Calculated properties

1. Eu3Ga8 (space group Immm, #71): r²SCAN formation energy -0.58 eV/atom
2. Pd2PtCu2Au2 (space group C2/m): r²SCAN formation energy -0.08 eV/atom
3. NbV2Ru (space group P4/mmm): r²SCAN formation energy -0.25 eV/atom
4. Li3Rh2NpS6 (space group C2/m, #12): r²SCAN formation energy -1.25 eV/atom
5. Mg14ZnNiO16 (space group P4/mmm, #123): r2SCAN+U formation energy -2.85 eV/atom
6. Ba2AuIn5 (space group Cmcm, #63): r²SCAN formation energy -0.58 eV/atom
7. Ag5Cu3F12 (space group P-62m): r²SCAN formation energy -1.50 eV/atom
8. La6ZnGa (space group I4/mmm, #139): r²SCAN formation energy -0.27 eV/atom
9. Mn3Al2Ge (space group Cmmm, #65): r²SCAN formation energy -0.25 eV/atom
10. Ba2AuGa3Ge4 (space group P-4m2, #115): r²SCAN formation energy -0.45 eV/atom
11. RhPdCu3 (space group Cm, #8): r²SCAN formation energy -0.01 eV/atom
12. C18H30Ni2O24Zn (space group C2, #5): r2SCAN+U+rVV10 formation energy -0.88 eV/atom
13. CsRb2NpO5 (space group Immm, #71): r²SCAN formation energy -2.41 eV/atom
14. ZrIrZn2 (space group Pmmn, #59): r²SCAN formation energy -0.57 eV/atom
15. K3ScMo3O12 (space group Pca2_1, #29): r²SCAN formation energy -2.47 eV/atom
16. LiTi2(AsO4)3 (space group R-3c, #167): r²SCAN formation energy -2.10 eV/atom